MoP2 in Cmc2_1, orthorhombic was studied in hybrid DFT (HSE06), where its atomic volume equals 14 Å³ per atom.